compound; symmetry; system; method; remark; result
Zn₄SbTe₂I; I-42m; (101) face; r2SCAN; may be polar; surface energy 0.4 J/m²
RuAl₃; I4/mmm; (112) face; r2SCAN; -; work function 4.4 eV
Cs₄TeI₂; Cmmm; -; r2SCAN+rVV10; -; magnetic moment per atom 0.0 Bohr magnetons per atom
Ga₄Ge₃O₁₂; C2/m; -; HSE06; -; theoretical bandgap 4.0 eV